DFT results

r²SCAN with the RPA's correction predicts that a neutral Pt vacancy in TiPt5Si in P4/mmm has a formation energy of a neutral Pt vacancy including the random phase approximation correction of 1.79 eV.
r²SCAN with the RPA's correction gives a neutral Pt vacancy in PaPt5Si in P4/mmm a formation energy of a neutral Pt vacancy including the random phase approximation correction of 1.72 eV.
r²SCAN with the RPA's correction predicts that a neutral missing Pt atom in tetragonal GaPt$_5$Ti in P4/mmm, tetragonal has a formation energy of a neutral Pt vacancy including the random phase approximation correction of 1.72 eV.
r²SCAN with the RPA's correction gives a neutral Pt vacancy in LuPt7 in Fm-3m a formation energy of a neutral Pt vacancy including the random phase approximation correction of 1.24 eV.
r²SCAN with the RPA's correction predicts that a neutral missing Pt atom in B2 AlPt in Pm-3m, cubic has a formation energy of a neutral Pt vacancy including the random phase approximation correction of 1.16 eV.
r²SCAN with the RPA's correction predicts that a neutral Pt vacancy in ThPt5Si in P4/mmm has a formation energy of a neutral Pt vacancy including the random phase approximation correction of 1.39 eV.
r²SCAN with the RPA's correction predicts that a neutral Pt vacancy in ScPt5Si in P4/mmm has a formation energy of a neutral Pt vacancy including the random phase approximation correction of 1.89 eV.
r²SCAN with the RPA's correction gives a neutral missing Pt atom in L12 Pt$_3$Sc a formation energy of a neutral Pt vacancy including the random phase approximation correction of 2.34 eV.